amorphous Al2O3 with 7.2 F per nm², reaction AlBr* + F* + SiBr4(g) → AlBr2* + SiFBr3(g) at a top Al atom (originally bonded to 2 O and 2 F), 1.11 nm² cell; ωB97M-V//r2SCAN+rVV10 (remark: not checked against measurements; a state may be metastable; one patch of a glass that a learned potential made; the surface is metastable, as it has a lower form); ligand uptake energy (negative = exothermic): -0.18 eV
fluorinated monoclinic HfO2(-111) surface at a F coverage of 18.3 nm⁻², reaction Hf* + F* + Hacnac(g) → Hf(acnac)* + HF(g) (acnac = 4-iminopent-2-en-2-olate) at a top Hf atom (originally bonded to already come out onto the surface, 6.3 Å from its site, and has 6 F), in a rebuilt form of the surface, 1.31 nm² cell; rev-vdW-DF2//r2SCAN+rVV10 (remark: not checked against measurements; the surface has many rebuilt forms, and lower ones may exist; the surface is metastable, as it has a lower form); ligand uptake energy (negative = exothermic): -0.50 eV
alpha-AlF3 (01-12), 5-fold coordinated site, reaction Al(SCH3)* + F* + CH3SH(g) → Al(SCH3)2* + HF(g) at a top Al atom (originally bonded to 5 F), 1.92 nm² cell; HSE06-D3(BJ)//r2SCAN+rVV10 (remark: not checked against measurements; a state may be metastable); ligand uptake energy (negative = exothermic): 0.95 eV
HfF4(100) with an extra HfF4 formula unit, reaction Hf(hfac)3* + F* + Hhfac(g) → Hf(hfac)4* + HF(g) at the added Hf atom (originally bonded to 6 F), 1.52 nm² cell; RPBE//r2SCAN+rVV10 (remark: not checked against measurements; a state may be metastable; crowded by its periodic images); ligand uptake energy (negative = exothermic): 0.48 eV